First-principles data

[PBE] orthorhombic Ti4CoAl7 (space group Imm2), -3% (001) biaxial strain: largest Ti–ligand distance in the first coordination shell = 3.016 Å, (001) out-of-plane strain = 1.969 %
[r²SCAN] monoclinic TiWO5 (space group Pm), P = 5 GPa: largest Ti–ligand distance in the first coordination shell = 2.088 Å, change in cell volume = -3.092 %
[PBE] orthorhombic TiPtSi2 (space group Pmn21): largest Ti–ligand distance in the first coordination shell = 3.145 Å
[PBE] orthorhombic ordered Zr0.5Ti0.5Si2 (space group F222), under uniaxial strain of +0.8% in the [010] direction: largest Ti–ligand distance in the first coordination shell = 3.313 Å, average transverse strain = -0.070 %
[PBE] orthorhombic ZrTiNbN3 (space group Imm2): largest Ti–ligand distance in the first coordination shell = 2.217 Å
[PBE] orthorhombic ordered Zr0.5Ti0.5H (space group Pmmm), -1% (010) biaxial strain: largest Ti–ligand distance in the first coordination shell = 1.881 Å, (010) out-of-plane strain = 0.908 %
[PBEsol] orthorhombic ordered Zr0.5Ti0.5O2 (space group Cmmm), under uniaxial strain of +0.75% in the [010] direction: largest Ti–ligand distance in the first coordination shell = 1.996 Å, average transverse strain = -0.077 %
[PBEsol] WTiSi2 (space group Pmc21), +1% biaxial strain in the (001) plane: largest Ti–ligand distance in the first coordination shell = 2.604 Å, (001) out-of-plane strain = -0.964 %
[r²SCAN] monoclinic Ti4NbN5 (space group C2/m), -1% (010) biaxial strain: largest Ti–ligand distance in the first coordination shell = 2.136 Å, (010) out-of-plane strain = 0.747 %
[PBEsol] HfWTi2O8 (space group Pmm2), -1.5% biaxial strain in the (001) plane: largest Ti–ligand distance in the first coordination shell = 2.009 Å, (001) out-of-plane strain = 2.559 %
[PBE] orthorhombic ordered Hf0.5Ti0.5Si (space group Pmc21): largest Ti–ligand distance in the first coordination shell = 2.817 Å
[PBE] C54 TiSi2 (space group Fddd): largest Ti–ligand distance in the first coordination shell = 2.785 Å
[r²SCAN] orthorhombic TiTaNbRu3 (space group Amm2): largest Ti–ligand distance in the first coordination shell = 2.689 Å
[PBEsol] TiSi (space group Cmmm): largest Ti–ligand distance in the first coordination shell = 2.792 Å
[PBE] orthorhombic ordered Hf0.5Ti0.5O2 (space group Pmmn), P = 15 GPa: largest Ti–ligand distance in the first coordination shell = 1.954 Å, change in cell volume = -7.539 %
[PBEsol] TiO2(B) (space group C2/m), -1.5% uniaxial strain along [010]: largest Ti–ligand distance in the first coordination shell = 2.146 Å, average transverse strain = 0.481 %
[r²SCAN] monoclinic Hf2Ti6CN3 (space group C2/m), under uniaxial strain of -3% in the [100] direction: largest Ti–ligand distance in the first coordination shell = 2.162 Å, average transverse strain = 0.988 %
[r²SCAN] orthorhombic ordered TiGe0.5Si1.5 (space group C222): largest Ti–ligand distance in the first coordination shell = 2.853 Å
[r²SCAN] monoclinic CrTi2VC4 (space group C2/m), -1.6% (100) biaxial strain: largest Ti–ligand distance in the first coordination shell = 2.124 Å, (100) out-of-plane strain = 0.921 %
[PBEsol] monoclinic TiNiGe2Si2 (space group C2), P = 20 GPa: largest Ti–ligand distance in the first coordination shell = 2.639 Å, change in cell volume = -11.32 %
[PBE] monoclinic Ti4CN3 (space group C2/m), -2% (010) biaxial strain: largest Ti–ligand distance in the first coordination shell = 2.142 Å, (010) out-of-plane strain = 1.153 %
[PBEsol] monoclinic ordered Zr0.5Ti0.5N (space group P2/m), under uniaxial strain of +1.2% in the [001] direction: largest Ti–ligand distance in the first coordination shell = 2.178 Å, average transverse strain = -0.332 %
[r²SCAN] monoclinic TiVSi4 (space group P2/c), under uniaxial strain of -1% in the [100] direction: largest Ti–ligand distance in the first coordination shell = 2.732 Å, average transverse strain = 0.260 %
[PBEsol] orthorhombic TiNbGe2 (space group Cmmm): largest Ti–ligand distance in the first coordination shell = 2.577 Å